formula  functional  remark  result
tetragonal titanium trialuminide (001)/rhombohedral copper gallium oxide (01-12) interface  r2SCAN+rVV10 with HSE06 band edges  this method failed a lab check: a barrier's change between two metals on one substrate  n-type Schottky barrier 1.19 eV; p-type Schottky barrier 1.25 eV
tetragonal neodymium oxybromide (001) covered by cubic zinc diselenide (100)  r2SCAN+rVV10  -  work per unit area to separate the interface into two free surfaces 0.213 J m⁻²; shortest interfacial contact distance 3.47 Å; potential step due to the interface dipole 0.0414 eV